Computed values

We ran PET-OMAD-S (machine-learned potential) on WRhPt (space group Imm2) and found that its formation energy is -0.32 eV per atom. We ran SevenNet-0 (machine-learned potential) on MgLaPt2Zn2 (space group P-3m1) and found that its formation energy is -0.78 eV per atom. When Ta₄W₃ (space group P6/mmm) is calculated with SevenNet-l3i5 (machine-learned potential), the formation energy is -0.03 eV per atom. We ran MACE-MPA-0 (machine-learned potential) on NbPtMo₂S₈ (space group P6̄m2) (remark: doubtful: it includes the strain energy of another functional's geometry) and found that its formation energy is -0.63 eV per atom. We ran r²SCAN+D3(BJ) on Ca₃At₂I₄ (space group P1̄) and found that its formation energy is -2.04 eV per atom. When Hf₂CdN (space group Cmcm) is calculated with r²SCAN+rVV10, the formation energy is -1.06 eV per atom. When LiLuZn (space group P6̄2m) is calculated with vdW-DF-cx (remark: doubtful: it includes the strain energy of another functional's geometry), the formation energy is -0.13 eV per atom. We ran OFR2 on MgLa₂SnO₆ (space group R3̄) and found that its formation energy is -2.93 eV per atom. We ran BEEF-vdW on NiAgCu3Al2 (space group Cm) (remark: doubtful: it relaxed to a cell whose proportions differ from the given one's by over 8%) and found that its formation energy is -0.18 eV per atom. When ordered Mg₀.₂₅Zn₀.₇₅Se (space group P4̄m2) is calculated with r²SCAN+D3(BJ) (remark: doubtful: it includes the strain energy of another functional's geometry), the formation energy is -0.97 eV per atom. We ran LDA on HfSn3Zr4P2 (space group Fmmm) (remark: doubtful: it includes the strain energy of another functional's geometry) and found that its formation energy is 0.18 eV per atom. When YAgAs (space group P6₃/mmc) is calculated with mBEEF (remark: doubtful: it relaxed to a cell whose proportions differ from the given one's by over 8%), the formation energy is -0.79 eV per atom. When W2IrNi (space group Pmmm) is calculated with PET-OMat-S (machine-learned potential), the formation energy is -0.11 eV per atom. We ran r²SCAN+rVV10 on Ta3W4Ru (space group Pmm2) (remark: doubtful: it includes the strain energy of another functional's geometry) and found that its formation energy is 0.08 eV per atom. When YAgTe₂ (space group P4̄2₁m) is calculated with SCAN+rVV10, the formation energy is -1.03 eV per atom. When ordered Rb₀.₅K₀.₅Br (space group Fm3̄m) is calculated with GGA-PBEsol, the formation energy is -1.81 eV per atom. When Zr₂PdSi₂ (space group Immm) is calculated with HSE06, the formation energy is -1.06 eV per atom. We ran LDA on SrZrPt₂Zn₂ (space group P3̄m1) and found that its formation energy is -0.71 eV per atom. We ran LDA on V₂CrMoPt₈ (space group Fmmm) (remark: not the ground state; doubtful: it includes the strain energy of another functional's geometry) and found that its formation energy is -0.41 eV per atom. When Ta₃WCo₂ (space group Fmm2) is calculated with PET-OMat-S (machine-learned potential), the formation energy is -0.19 eV per atom. We ran GGA-PBEsol on NaLaSn₂O₆ (space group R3) and found that its formation energy is -2.17 eV per atom. We ran HSE06 on Sr₂BiCl (space group R3̄m) and found that its formation energy is -1.57 eV per atom. We ran GGA-PBEsol on Ca₂BN₂H (space group R3̄m) and found that its formation energy is -1.04 eV per atom. When BiSbSTe₂ (space group Cm) is calculated with optB86b-vdW (remark: doubtful: it includes the strain energy of another functional's geometry), the formation energy is -0.24 eV per atom. When SrCaGe (space group F4̄3m) is calculated with PET-OMat-S (machine-learned potential), the formation energy is -0.55 eV per atom. When CuNiSb (space group F-43m) is calculated with MS2, the formation energy is -0.13 eV per atom. We ran RPA@r²SCAN on ordered Sc₀.₂Al₀.₈N (space group I4̄m2) and found that its formation energy is -1.55 eV per atom. We ran PET-OMAD-S (machine-learned potential) on AuHg2InTe4 (space group I-42m) and found that its formation energy is -0.14 eV per atom. We ran MACE-MPA-0 (machine-learned potential) on Ge₅Se₆ (space group C2/m) and found that its formation energy is -0.22 eV per atom. We ran BEEF-vdW on GeSi10C (space group P3m1) and found that its formation energy is 0.17 eV per atom. We ran optB86b-vdW on Fe₅Al₄Si (space group P4/mmm) (remark: doubtful: it includes the strain energy of another functional's geometry) and found that its formation energy is -0.41 eV per atom. When HfTaNbRu3 (space group P4mm) is calculated with vdW-DF-C09 (remark: doubtful: it includes the strain energy of another functional's geometry), the formation energy is -0.41 eV per atom.